First-principles data

At the B3LYP-D4/C-PCM level, the first activated complex in the rupture of the Mo-O bond of the MoO₃ model cluster MoO₂(OH)-OMoO₂OH by the combined action of HF and H₃O⁺ in aqueous medium (3 further explicit waters, etchant at 1 mol/L, its parts already together, a path on which the metal first binds the new group; at this point: Mo-F forms) shows a Mo-O distance (bond to the leaving group) of 1.868 Å, a magnitude of the imaginary frequency of 50 cm-1, a Mo-F distance (forming bond) of 3.088 Å and an angle between the forming bond and the bond to the leaving group of 75 degrees.
According to ωB97X-D3(BJ), the gas-phase protolysis MoOCl4 + CH3C(O)OH → MoO(CH3C(O)O)Cl3 + HCl has a Mo-O distance (new bond in the first product) of 2.02 Å, a Mo-O Mayer bond order (new bond in the first product) of 1.08, a Hirshfeld charge on the Mo in the first product of 0.85 e, a H-Cl distance (new bond in the second product) of 1.28 Å and a H-Cl Mayer bond order (new bond in the second product) of 0.99.
At the ωB97X-D3(BJ) level, the gas-phase protolysis MoO2(acac)2 + H2O2 → MoO2(acac)(OOH) + Hacac (Hacac: acetylacetone (enol), acac: acetylacetonate) shows a Mo-O distance (reacting bond in the first reactant) of 2.00 Å, a Mo-O Mayer bond order (reacting bond in the first reactant) of 0.95, a Hirshfeld charge on the Mo in the first reactant of 0.93 e, a H-O distance (reacting bond in the second reactant) of 0.97 Å and a H-O Mayer bond order (reacting bond in the second reactant) of 0.98.
According to B3LYP-D4/C-PCM, TS3 (aqueous Mo–O cleavage by HF₂⁻, MoO₂(OH)-OMoO₂OH cluster model of MoO₃) (2 further explicit waters, etchant at 1 mol/L, a path on which the metal first binds the new group; at this point: H transfer) has a Mo-O distance (bond to the leaving group) of 2.023 Å and a magnitude of the imaginary frequency of 581 cm-1.